First-principles data

Task: estimate the r²SCAN's bands fitted to HSE06's (with spin-orbit coupling) result for marcasite-type RuAs2.
Answer: E_CBM − E_VBM of the bands used (HSE06+SOC) 0.97 eV

Task: estimate the r²SCAN's bands fitted to HSE06's (with spin-orbit coupling) result for InSbSi2Te6 (space group R3, No. 146) (temperature: 600, bands: hse06, carriers: holes, doping: 19).
Answer: E_CBM − E_VBM of the bands used (HSE06+SOC) 0.90 eV

Task: estimate the r²SCAN's bands fitted to HSE06's (with spin-orbit coupling) result for cinnabar (HgS) (space group P3121) (temperature: 900, bands: hse06, carriers: electrons, doping: 19).
Answer: E_CBM − E_VBM of the bands used (HSE06+SOC) 2.20 eV

Task: estimate the r²SCAN's bands fitted to HSE06's (with spin-orbit coupling) result for Mg3Sb2 (space group P-3m1, No. 164).
Answer: E_CBM − E_VBM of the bands used (HSE06+SOC) 0.48 eV

Q: What does r²SCAN's bands fitted to HSE06's (with spin-orbit coupling) give for Rb2PtSe2 (space group Immm) (temperature: 600, bands: hse06, carriers: electrons, doping: 19)?
A: The E_CBM − E_VBM of the bands used (HSE06+SOC) is 2.06 eV.

Q: What does r²SCAN's bands fitted to HSE06's (with spin-orbit coupling) give for beta-ZrI2 (temperature: 900, bands: hse06, carriers: holes, doping: 19)?
A: The E_CBM − E_VBM of the bands used (HSE06+SOC) is 0.70 eV.

Task: estimate the r²SCAN's bands fitted to HSE06's (with spin-orbit coupling) result for Ga2Se5 (space group I4/m, No. 87) (temperature: 900, bands: hse06, carriers: holes, doping: 19).
Answer: E_CBM − E_VBM of the bands used (HSE06+SOC) 2.33 eV

Task: estimate the r²SCAN's bands fitted to HSE06's (with spin-orbit coupling) result for NaSrHgBi (space group P4/nmm).
Answer: E_CBM − E_VBM of the bands used (HSE06+SOC) 0.37 eV

Q: What does r²SCAN's bands fitted to HSE06's (with spin-orbit coupling) give for NiAs-type MgTe (space group P63/mmc)?
A: The E_CBM − E_VBM of the bands used (HSE06+SOC) is 1.24 eV.

Q: What does r²SCAN's bands fitted to HSE06's (with spin-orbit coupling) give for Sn6Ge7Te10S3 (space group R3, No. 146) (temperature: 300, bands: hse06, carriers: holes, doping: 19)?
A: The E_CBM − E_VBM of the bands used (HSE06+SOC) is 0.68 eV.

Q: What does r²SCAN's bands fitted to HSE06's (with spin-orbit coupling) give for Zn2HgSb3 (space group P2_1/c, No. 14) (temperature: 600, bands: hse06, carriers: holes, doping: 19)?
A: The E_CBM − E_VBM of the bands used (HSE06+SOC) is 0.57 eV.

Q: What does r²SCAN's bands fitted to HSE06's (with spin-orbit coupling) give for As2Te2Se (space group P2_1/c, No. 14) (temperature: 600, bands: hse06, carriers: electrons, doping: 19)?
A: The E_CBM − E_VBM of the bands used (HSE06+SOC) is 1.11 eV.

Q: What does r²SCAN's bands fitted to HSE06's (with spin-orbit coupling) give for CaPb2SnTe4 (space group R-3m) (temperature: 900, bands: hse06, carriers: electrons, doping: 19)?
A: The E_CBM − E_VBM of the bands used (HSE06+SOC) is 0.53 eV.

Task: estimate the r²SCAN's bands fitted to HSE06's (with spin-orbit coupling) result for Se5S (space group P2/c, No. 13) (temperature: 600, bands: hse06, carriers: holes, doping: 19).
Answer: E_CBM − E_VBM of the bands used (HSE06+SOC) 1.82 eV

Task: estimate the r²SCAN's bands fitted to HSE06's (with spin-orbit coupling) result for HgAsP (space group Pna2_1, No. 33) (temperature: 600, bands: hse06, carriers: holes, doping: 19).
Answer: E_CBM − E_VBM of the bands used (HSE06+SOC) 1.27 eV

Q: What does r²SCAN's bands fitted to HSE06's (with spin-orbit coupling) give for Ga12CdCs4Sb6P4 (space group I-43m, No. 217) (temperature: 900, bands: hse06, carriers: electrons, doping: 19)?
A: The E_CBM − E_VBM of the bands used (HSE06+SOC) is 1.36 eV.

Task: estimate the r²SCAN's bands fitted to HSE06's (with spin-orbit coupling) result for In2HgTe4 (space group R3, No. 146) (temperature: 600, bands: hse06, carriers: holes, doping: 19).
Answer: E_CBM − E_VBM of the bands used (HSE06+SOC) 1.31 eV

Q: What does r²SCAN's bands fitted to HSE06's (with spin-orbit coupling) give for InKSb3P (space group P2_1/m, No. 11)?
A: The E_CBM − E_VBM of the bands used (HSE06+SOC) is 0.91 eV.

Task: estimate the r²SCAN's bands fitted to HSE06's (with spin-orbit coupling) result for Cu5Sc3Se7 (space group P3) (temperature: 300, bands: hse06, carriers: electrons, doping: 19).
Answer: E_CBM − E_VBM of the bands used (HSE06+SOC) 1.39 eV

Task: estimate the r²SCAN's bands fitted to HSE06's (with spin-orbit coupling) result for Al2AuCuTe4 (space group I-4, No. 82) (temperature: 600, bands: hse06, carriers: electrons, doping: 19).
Answer: E_CBM − E_VBM of the bands used (HSE06+SOC) 1.56 eV

Q: What does r²SCAN's bands fitted to HSE06's (with spin-orbit coupling) give for ScGeAsTe4 (space group Pnma) (temperature: 900, bands: hse06, carriers: holes, doping: 19)?
A: The E_CBM − E_VBM of the bands used (HSE06+SOC) is 0.46 eV.

Q: What does r²SCAN's bands fitted to HSE06's (with spin-orbit coupling) give for GaCuSi2As4 (space group I-42m, No. 121) (temperature: 600, bands: hse06, carriers: holes, doping: 19)?
A: The E_CBM − E_VBM of the bands used (HSE06+SOC) is 0.52 eV.

Q: What does r²SCAN's bands fitted to HSE06's (with spin-orbit coupling) give for AlTe (space group P6_3/mmc, No. 194) (temperature: 300, bands: hse06, carriers: electrons, doping: 19)?
A: The E_CBM − E_VBM of the bands used (HSE06+SOC) is 1.39 eV.

Task: estimate the r²SCAN's bands fitted to HSE06's (with spin-orbit coupling) result for YZr2Ni3InBi2 (space group Imm2) (temperature: 900, bands: hse06, carriers: electrons, doping: 19).
Answer: E_CBM − E_VBM of the bands used (HSE06+SOC) 0.35 eV

Q: What does r²SCAN's bands fitted to HSE06's (with spin-orbit coupling) give for SnGeTe2 (space group R3m, No. 160)?
A: The E_CBM − E_VBM of the bands used (HSE06+SOC) is 0.51 eV.

Q: What does r²SCAN's bands fitted to HSE06's (with spin-orbit coupling) give for Sr6GeN2Se (space group Pmn2_1, No. 31) (temperature: 600, bands: hse06, carriers: holes, doping: 19)?
A: The E_CBM − E_VBM of the bands used (HSE06+SOC) is 0.78 eV.

Task: estimate the r²SCAN's bands fitted to HSE06's (with spin-orbit coupling) result for Sr3LaBi3 (space group C2).
Answer: E_CBM − E_VBM of the bands used (HSE06+SOC) 0.34 eV

Q: What does r²SCAN's bands fitted to HSE06's (with spin-orbit coupling) give for RbCuHfS3 (space group Cmcm) (temperature: 900, bands: hse06, carriers: electrons, doping: 19)?
A: The E_CBM − E_VBM of the bands used (HSE06+SOC) is 1.66 eV.

Task: estimate the r²SCAN's bands fitted to HSE06's (with spin-orbit coupling) result for GaBa3N3 (space group P2_1/c, No. 14) (temperature: 900, bands: hse06, carriers: electrons, doping: 19).
Answer: E_CBM − E_VBM of the bands used (HSE06+SOC) 2.30 eV

Task: estimate the r²SCAN's bands fitted to HSE06's (with spin-orbit coupling) result for pyrite-type RuTe2 (temperature: 600, bands: hse06, carriers: holes, doping: 21).
Answer: E_CBM − E_VBM of the bands used (HSE06+SOC) 0.72 eV

Task: estimate the r²SCAN's bands fitted to HSE06's (with spin-orbit coupling) result for WNbCsTe4 (space group Pbcm, No. 57) (temperature: 600, bands: hse06, carriers: holes, doping: 19).
Answer: E_CBM − E_VBM of the bands used (HSE06+SOC) 0.99 eV

Task: estimate the r²SCAN's bands fitted to HSE06's (with spin-orbit coupling) result for IrPt3NaCs2Te6 (space group R-3m, No. 166) (temperature: 300, bands: hse06, carriers: holes, doping: 19).
Answer: E_CBM − E_VBM of the bands used (HSE06+SOC) 1.43 eV